Computed values

Ga8As7Sb (space group P3m1), neutral arsenic interstitial (As_{i}), 48-atom cell, from the pure elements by r2SCAN+D3(BJ)-ATM -> formation energy 3.0 eV
RuRhNi2 (space group I-4m2) by PET-OMat-S (machine-learned potential) -> formation energy 0.0 eV/atom
Hf2Zr2S3Se5 (space group P1), neutral Zr-on-Hf antisite (next to 6 Se), 24-atom cell, from the pure elements by r2SCAN+D3(BJ) -> formation energy -0.1 eV
purple plague (Al2Au), substitutional zinc impurity at the aluminum site (Zn_{Al}), 1 in 16 by DFT-PBEsol -> density of states within about 0.4 eV of the Fermi level 0.304 states/eV per atom
(110) FeHfScMg surface (space group P4mm), 10.8 Å film by DFT-r2SCAN -> surface energy 1.4 J/m2
(110) AlRu2Ti surface (space group P4/mmm), 4.3 Å film by DFT-PBEsol -> surface energy 2.6 J/m2
(10-10) ZnCuRh2Sc4 surface (space group R-3m), 6.6 Å film by SG4 (remark: doubtful: it includes the strain energy of another functional's geometry) -> surface energy 1.7 J/m2
GaAgTe2 (space group R3m), neutral tellurium vacancy (V_{Te}) (next to 1 Ag and 3 Ga), 28-atom cell by r2SCAN+SOC -> density of states within about 0.4 eV of the Fermi level 0.414 states/eV per atom
(110) AuNiTi2 surface (space group P4mm), 11.1 Å film by DFT-r2SCAN -> surface energy 1.7 J/m2
Ti4NiAl7 (space group Immm), neutral B interstitial, 36-atom cell by DFT-r2SCAN -> largest shift of a host atom 0.181 Å
Ti8Pd2CoCu (space group C2/m) by EAM (force field) -> shear modulus (Hill average) 29.89 GPa, Young's modulus (Hill average) 83.16 GPa, highest zone-centre vibration of the computed cell 285.9 cm⁻¹, Poisson's ratio (Hill average) 0.391, longitudinal speed of sound in a polycrystal 5.265 km/s, transverse speed of sound in a polycrystal 2.227 km/s
CuLaCaSSe2 (space group Cmcm), neutral copper vacancy (V_{Cu}), 36-atom cell by DFT (LDA) -> calculated widest gap near the Fermi level 0.970 eV, calculated gap between filled and empty levels 0.000 eV